DFT results

tetragonal TaAs2 in I4/mmm
functional: hybrid DFT (HSE06)
average DOS within approximately ±0.2 eV of the Fermi level: 0.373 states/eV per atom
average electron speed at the Fermi level: 10.43 10⁵ m/s

Co2ZnAl3 in P4/mmm, (110) surface, 8.1 Å film
functional: DFT (r2SCAN)
average DOS within approximately ±0.2 eV of the Fermi level: 0.322 states/eV per atom
near-EF spin polarization: 27.23 %
largest local magnetic moment (spin contribution): 1.231 μB